DFT results

When Y4HfAu5 (P4/mmm) is calculated with MACE-MPA-0 (machine-learned potential), the wavenumber of the lowest-lying optical phonon at the Brillouin zone centre (negative if imaginary) is 27.55 cm-1.